Q: What does r²SCAN give for N_O in a-InGaZnO4 (at an O site originally bonded to Zn at 1.92 Å, Zn at 1.95 Å, In at 2.09 Å, Zn at 2.22 Å) (remark: a learned potential made the glass; not checked against measurements, and a related check on crystals missed; the RPA puts such levels lower in energy; one site in one model)?
A: The transition level below conduction band (+1/-1) is 0.58 eV.